First-principles data

When monoclinic (P21/c) HfO₂ with La on 12.5% of cation sites and F on 6.25% of anion sites (relaxed lattice parameters and positions (zero stress), one Hf₂₈La₄O₆₀F₄ SQS, no configurational averaging) is calculated with DFT-r2SCAN, the εr^S (static, mean) is 19.1, the lowest principal static κ at fixed strain is 16.9, the intermediate principal static dielectric constant (strain-clamped) is 18.8 and the largest principal static dielectric constant at fixed strain is 21.6.
When dissociative electron capture by MoF₅(SH) in the gas phase giving MoF₅ + SH⁻ is calculated with CCSD(T)//ωB97X-D3(BJ) (remark: not checked against measurements; some of this molecule's thresholds have a large triples correction), the reaction threshold energy from thermochemistry at 0 K is -0.92 eV.